We ran DFT-HSE06 on a sheet of TiSSe (on the lattice of MoSSe) and found that its calculated band gap is 0.8 eV.